formula  space group  theory  remark  TiPd$_{4}$–VPd$_{4}$ mixing energy (I4/m endmembers as reference) [meV/atom]
Pd$_{8}$TiV  P4/m  MS-PBEl  doubtful: it includes the strain energy of another functional's geometry  -7.504